Simulation summary

1. amorphous 2:1:2 indium-gallium-zinc oxide, In atom (bonded to 5 O; 3.22 Å from the defect) at interstitial H (charge +1; as a hydroxyl; nearest metals In at 2.6 Å, In at 2.7 Å, Ga at 2.7 Å, In at 2.8 Å and In at 3.0 Å): HSE06 on r2SCAN geometries (remark: such values missed their lab check, which had only other elements; a learned potential made the glass) quadrupole coupling C_Q of ¹¹⁵In -253 MHz
2. CH2CH2CH2CH2CH2CH2 ring adsorbed on Pt(111): optB88-vdW//rev-vdW-DF2 (remark: the same calculation in rev-vdW-DF2 missed its lab check on binding energies) harmonic free energy of adsorption at 10 Pa (200 °C) 0.22 eV, harmonic free energy of adsorption at 10 Pa (300 °C) 0.45 eV, harmonic free energy of adsorption at 10 Pa (400 °C) 0.68 eV
3. reaction of 1,3-cyclohexadiene (chd*) to cyclo[CH2CHCHCHCHCH]* + H* on CH2CHCH2-covered Mo(110) with 2.7 CH2CHCH2 per nm², 1.12 nm² cell, chd: 1,3-cyclohexadiene: RPBE//rev-vdW-DF2 (remark: the layer rearranges into a higher form than its reference, and a lower one may exist; the reactant is unbound in this method, so this means little) activation barrier from the adsorbed reactant 0.29 eV
4. α-aluminium oxide in R-3c, bismuth on the aluminum site, net charge +2 per defect, number density 1 x 10^20/cm^3, scattering by free charge carriers excluded: HSE06 (partly with r2SCAN force constants) + T-matrix and Boltzmann transport (remark: the same calculation in r2SCAN missed its lab check on dopants that give free carriers; the defect's scattering is probably a little low) mean phonon-defect scattering rate (2 THz) 6.9 ns⁻¹, mean phonon-defect scattering rate (3 THz) 140 ns⁻¹, mean phonon-defect scattering rate (4 THz) 500 ns⁻¹, mean phonon-defect scattering rate (6 THz) 120 ns⁻¹, mean phonon-defect scattering rate (8 THz) 140 ns⁻¹, mean phonon-defect scattering rate (12 THz) 180 ns⁻¹
5. GaSb (F-43m) with Si on 1.56% of the Ga sites (2.7×10²⁰ cm⁻³), periodic array of neutral dopants, at the undoped r2SCAN+rVV10 lattice, no spin-orbit coupling: TASK on r2SCAN geometries (remark: the same calculation in HSE06 missed its lab check) theoretical change in the band gap (undoped host with as many electrons in jellium) -0.001 eV
6. Si–O bond scission in SiH(GeH3)2-OH, a molecular model of SiGe, via acidic hydrolysis with H3O⁺ in water, 3 further explicit waters, etchant at 1 mol/L, associative path: r2SCAN-D4/SMD//B3LYP-D4 (remark: this method missed its lab check; probably too high, as the hydronium must stay beside the bond) Gibbs energy barrier at 25 °C (largest rise from the reactants or any minimum reached first) 55.7 kJ/mol, log10 of the Eyring rate per bond in s⁻¹ (25 °C, 1 mol/L of etchant) 3.0
7. reaction CH3CH(CH3)OH* → CH3C(CH3)OH* + H* on Rh(111) precovered with 1.3 hfac per nm², 1.57 nm² cell, hfac: hexafluoroacetylacetonate: rev-vdW-DF2 (remark: this method missed its lab check on clean surfaces' barriers; the clean surface's cell may differ in width) energy of the transition state less that on the clean surface, both relative to the gas -0.30 eV
8. ordered Mg0.75Cd0.25Te in P-43m, P-on-Mg substitution (P_{Mg}), an ordered alloy: HSE (remark: spin-orbit coupling matters here, and is left out; a charge may not be stable; the host's gap may be too narrow) transition level above valence band (-1/-2) 2.49 eV, transition level below conduction band (-1/-2) 0.26 eV
9. reaction Ru(EtCp)(dmpd)* + O* → Ru(dmpd)* + cyclo[C(CH2CH3)CHCH(O)CHCH]* on Ru(10-11), dmpd: 2,4-dimethylpentadienyl: rev-vdW-DF2 (remark: this method puts whole depositions too far uphill) reaction energy (each species adsorbed separately) -2.24 eV
10. O interstitial near where Al2O3 meets the (0001) face of GaN, 5.4 Å into the GaN from interface 2, the N face, (000-1), of GaN against Al2O3, bonded to 4 Ga at charge +2, bonded to 2 Ga + 1 N at charge 0: HSE (remark: one site in one model; includes a wider rearrangement of the stack; the defect moves or rebonds away from this site; this method missed its lab check) transition level above valence band of amorphous Al2O3 (+1/0) 3.15 eV, transition level below conduction band of amorphous Al2O3 (+1/0) 2.28 eV
11. aqueous-phase reaction between HCl and ZrF3(NH2) forming NH3 and ZrF3Cl, undissociated molecules at 1 mol/L in pure water, no explicit solvent: ωB97M-V/SMD//B3LYP-D4 (remark: checked against only a few measurements) Gibbs energy of reaction at 25 °C -85.5 kJ/mol, electronic energy of reaction -95.4 kJ/mol
12. ordered GeSe0.75S0.25 in P-1, Mg-on-Ge substitution (Mg_{Ge}), an ordered alloy, on the 2i site with 1 S + 2 Se neighbours at a mean 2.53 Å, in the growth that favours it most, with chemical potentials relative to the elements of -2.93 eV for Mg and 0 eV for Ge: r2SCAN+rVV10 with HSE06 band edges (remark: not checked against measurements) formation energy with Fermi level at valence band top (charge 0) 1.11 eV, formation energy with Fermi level in mid gap 1.11 eV
13. reaction HiPr-amd* → iPr-amd* + H* on Al/Cu-terminated θ-CuAl2(101), HiPr-amd: N,N'-diisopropylacetamidine, iPr-amd: N,N'-diisopropylacetamidinate: rev-vdW-DF2 (remark: this method missed its lab check) activation barrier from the adsorbed reactant 0.77 eV, energy of the transition state relative to the gas-phase reactant -0.67 eV
14. O2 adsorbed on GaN(10-10), with one F on each top Ga and one H on each top N, coverage 1.01 per nm², intact: rev-vdW-DF2//r2SCAN+rVV10 (remark: not checked against measurements; at best metastable, as a reacted form is lower in r2SCAN+rVV10) adsorption energy (negative if bound) -0.14 eV
15. O interstitial near the amorphous Al2O3/monolayer MoS2 interface, 0.4 Å into the monolayer MoS2 from interface 1, bonded to 1 S at charge 0, bonded to 2 Al + 1 H at charge -2: HSE06+D3(BJ) (remark: one site in one model; the defect moves or rebonds away from this site; its depth differs with its charge; this method missed its lab check) isotropic O-17 hyperfine coupling of the atom with the most spin (charge state -1) -49.4 MHz
16. added Ir atom in a-SrTiO3, charge +3, Fermi level at mid-gap, mean over cells' lowest sites: PBEsol on r2SCAN geometries (remark: not checked against measurements; a learned potential made the glass) solution energy (against bulk Ir) 2.78 eV, solution energy (against a free Ir atom) -5.60 eV
17. bare tetragonal SrTiO3(001), TiO2-ended, ordered monolayer of the carboxylic acid C7H6O2 (R-COOH → RCOO* + H*, R = phenyl, H* on a surface anion), 2.2 molecules per nm², 2 per cell: rev-vdW-DF2 (remark: this kind of calculation missed its lab check) monolayer thickness (from the uncoated surface's top atom to the molecules', not counting H) 6.3 Å
18. reaction Si3H8* → SiH3SiH2* + SiH3* on Co/Si-terminated CoSi(100) precovered with 3.2 Me-amd per nm², 1.56 nm² cell, Me-amd: N,N'-dimethylacetamidinate: r2SCAN+rVV10//rev-vdW-DF2 (remark: the same calculation in rev-vdW-DF2 missed its lab check on clean surfaces' barriers; it may split as it lands; the layer has a lower arrangement that the search missed; the barrier may be far too high, as the path may not begin at the reactant's lowest pose; the barrier may be too low, as DFT didn't follow the whole path; the slab's lower magnetic state isn't used) activation barrier from the adsorbed reactant 1.38 eV
19. the reaction CH3C(CH3)N* → CH3C(CH2)N* + H* on Al-terminated NiAl(100): rev-vdW-DF2 C-H distance in the transition state (breaking bond) 1.70 Å, magnitude of the transition state's imaginary frequency (rigid slab) 806 cm-1, net Bader charge on the adsorbate in the transition state -1.73 e, zero-point correction to the forward barrier -0.18 eV
20. oxidation of the Si–Ge bond in the SiGe cluster model SiF3-Ge(SiH3)3 by HO2⁻ in water, 3 further explicit waters, etchant at 1 mol/L, multistep oxidation: LC-ωPBE-D3(BJ)/SMD//B3LYP-D4 (remark: this method missed its lab check; the change with temperature is unreliable; ωB97M-V's barriers for Ge and SiGe are far above those from measured etch rates) log10 of the Eyring rate per bond in s⁻¹ (80 °C, 1 mol/L of etchant) 4.1
21. amorphous In-Zn oxide (In:Zn = 1:3), In atom (bonded to 5 O; 2.48 Å from the defect) at interstitial H (charge -1; as a hydroxyl; nearest metals In at 2.4 Å, In at 2.5 Å, Zn at 2.6 Å, Zn at 2.8 Å and In at 3.0 Å): HSE06 on r2SCAN geometries (remark: such values missed their lab check, which had only other elements; a learned potential made the glass; it may ionize in a larger cell; metals trap two of the electrons, and in HSE06 such forms are almost never as stable as charge +1) quadrupole coupling C_Q of ¹¹⁵In 157 MHz
22. bare AlN(10-10), ordered monolayer of the carboxylic acid C13H26O2 (R-COOH → RCOO* + H*, R = dodecyl, H* on a surface anion): rev-vdW-DF2 (remark: this kind of calculation missed its lab check) packing density with the lowest energy per molecule (out of 2.59, 3.24 and 4.32) 3.24 molecules/nm²
23. WCl5 adsorbed on α-cristobalite SiO2(101) with 4.9 Si-CH3 per nm², coverage 0.61 per nm², intact: r2SCAN+rVV10 (remark: not checked against measurements; at best metastable, as a reacted form is lower in r2SCAN+rVV10) adsorption energy (negative if bound) -0.38 eV
24. Zn and Hf co-doped wurtzite Al0.75Sc0.25N (8.33% and 8.33% of cation sites, respectively), stress-free, one quasi-random Al28Sc12Hf4Zn4N48 cell, uniform polarization reversal through the layered hexagonal structure: HSE06 on r2SCAN+rVV10 geometries theoretical band gap (at the transition state) 2.70 eV
25. aqueous oxidation of the Si-H bond of Si(GeH3)3-H (a SiGe cluster model) by H2O2 with NH3, 3 further explicit waters, etchant at 1 mol/L, its parts already together, multistep oxidation: ωB97M-V/SMD//B3LYP-D4 (remark: this method missed its lab check; probably too high, as this functional overestimates saddles with a long O-O bond) Gibbs energy of the second transition state relative to the separated reactants (H-O forms, Si-H breaks, O-O breaks and H transfer, 25 °C) 121.5 kJ/mol
26. zincite (zinc oxide), Se-on-O substitution (Se_{O}), in its lowest form at each charge: HSE (remark: it may have changed its form; not checked against measurements) change in formation energy at -1% strain under uniaxial stress along [100] in the most favourable orientation (charge +1, Fermi level at the valence band top) 41 meV
27. H2 on Ir(211) with 14.6 preadsorbed F atoms per nm², 1.09 nm² cell: r2SCAN+rVV10//rev-vdW-DF2 (remark: the same calculation in rev-vdW-DF2 missed its lab check on clean surfaces; the layer has a lower arrangement that the search missed) adsorption energy (negative if bound) -0.06 eV
28. amorphous In-Ga-Zn oxide (In:Ga:Zn = 2:3:1), Zn atom (bonded to 4 O; 3.53 Å from the defect) at an O vacancy (charge 0; the missing O was bonded to 2 In and 1 Ga; nearest metals Ga at 1.5 Å, In at 1.7 Å, In at 2.5 Å, Ga at 2.8 Å and Zn at 3.1 Å): r²SCAN (remark: not checked against measurements; a learned potential made the glass; with the core hole its sign may differ) initial-state Zn 1s binding-energy shift (relative to its element's mean in the defect-free film) -0.39 eV, initial-state Zn 1s binding-energy shift (relative to the same atom without the defect) 0.01 eV
29. 3C-SiC in F-43m, B on C's site next to interstitial H, 3C polytype, charge 0, C2v symmetry: PBEsol at r2SCAN's lattice bond length B-H (at the defect) 1.202 Å
30. amorphous In-Zn oxide (In:Zn = 1:2), O atom (neighbours Zn at 1.98 Å (which has 4 O), Zn at 2.04 Å (4 O), Zn at 2.06 Å (4 O), In at 2.17 Å (6 O)), defect-free, quenched sample 7, 1 eV broadening, energy scale calibrated to ZnO's measured peak: LAK with a full core hole on r2SCAN geometries (remark: such values missed their lab check; a learned potential made the glass) onset of the O K-edge absorption (where the cross-section reaches 0.25 Mb) 531.83 eV, centroid of the O K-edge absorption (over 528 to 548 eV) 538.24 eV, peak energy of the O K-edge absorption (1st of 3 peaks) 533.4 eV, peak energy of the O K-edge absorption (2nd of 3 peaks) 537.1 eV, peak energy of the O K-edge absorption (3rd of 3 peaks) 544.3 eV
31. AlN, layered hexagonal, buckling suppressed by constraint, cation-site dopants Zn (8.33%) and Hf (8.33%), clamped to the wurtzite phase's (0001) plane at 0% biaxial strain, one quasi-random Al40Zn4Hf4N48 cell: LDA (remark: not checked against measurements) lattice constant a 3.143 Å, lattice constant c 4.471 Å
32. P21/c monoclinic ZrO2 with cation-site Y (3.12%) and anion-site H (1.56%), stress-free, one quasi-random Zr31YO63H cell: r2SCAN+rVV10 effective coordination number of H 2.9, mean bond length of H 2.139 Å